Calculated properties

Crystal; Symmetry; Theory; Result
Nb2TaMo; Fm-3m, no. 225; GGA-PBEsol; elastic Debye temperature 275.3 K
L12 PtPd3; Pm-3m, no. 221; r²SCAN; resistivity at 300 K 10.9 μΩ cm
H2Sb2ZrO6; P-3m1, no. 164; SevenNet-l3i5+D3(BJ) (machine-learned potential); lowest optical phonon at the zone centre (negative if imaginary) -98.52 cm⁻¹
Ba2Ca6Zn3Ag; I4mm; PET-OMAD-S (machine-learned potential); energy of formation -0.13 eV per atom